Computed values

Q: What does r²SCAN give for SrTiGeO5 in Cc?
A: The E_form is -2.86 eV/atom.

Q: What does HSE06 give for NaLiSO4 in I-4?
A: The E_form is -1.92 eV/atom.

Q: What does r²SCAN give for YbAsO4 in I4_1/a?
A: The E_form is -2.40 eV/atom.

Q: What does r²SCAN give for La2TiO5 in P2_1/m?
A: The E_form is -3.64 eV/atom.

Task: estimate the r2SCAN+D4 result for Th2RhBi2 in Pn-3m.
Answer: E_form -0.78 eV/atom

Task: estimate the r2SCAN+rVV10 result for NaSr2GdTe4 in I-4m2.
Answer: E_form -1.74 eV/atom

Task: estimate the r²SCAN result for Ta6Nb4Os2Au3 in Cmmm.
Answer: E_form -0.13 eV/atom

Q: What does r2SCAN+U give for Cs3Fe2W9O30 in P1?
A: The E_form is -2.19 eV/atom.

Q: What does r²SCAN give for V4Mn3Cu in Im-3m (spin-unpolarized)?
A: The E_form is -0.01 eV/atom.

Q: What does PBE give for Lu2BiO4Cl in Cmcm?
A: The E_form is -2.58 eV/atom.

Task: estimate the r²SCAN result for AlGe2O5(OH) in P-1.
Answer: E_form -2.06 eV/atom

Task: estimate the optB86b-vdW result for PBr5 in P6_3/mmc.
Answer: E_form -0.14 eV/atom
In the lab, PBr5 (Pbcm) shows a formation enthalpy of -269.9 kJ/mol (298.15 K).

Q: What does r2SCAN+U give for Rb2Mn2(TeO3)3 in R3m?
A: The E_form is -1.61 eV/atom.

Q: What does r2SCAN+U give for Cs2Tl2V3F13 in P4/mmm?
A: The E_form is -2.91 eV/atom.

Task: estimate the r²SCAN result for MgMn5As4 in Aea2.
Answer: E_form -0.48 eV/atom

Q: What does r²SCAN give for GdAg4Ge2 in Cmmm?
A: The E_form is -0.25 eV/atom.

Q: What does r2SCAN+U give for La2FeVO6 in P21/c?
A: The E_form is -3.05 eV/atom.

Q: What does r²SCAN give for Ca2RhOsO6 in P2_1/c?
A: The E_form is -2.02 eV/atom.

Q: What does r2SCAN+U give for TlCoCl4 in P1?
A: The E_form is -0.88 eV/atom.

Task: estimate the r²SCAN result for MgCdSiS4 in I-4.
Answer: E_form -1.01 eV/atom

Q: What does r²SCAN give for Ca3MgCo2Ni6 in R3m?
A: The E_form is -0.06 eV/atom.

Task: estimate the r²SCAN result for Hf2Ni2Sn in P6_3/mmc.
Answer: E_form -0.41 eV/atom

Q: What does r²SCAN give for Mo2SiB2 in Cmcm?
A: The E_form is -0.28 eV/atom.

Q: What does r²SCAN give for EuBeF4 in I41/amd?
A: The E_form is -3.82 eV/atom.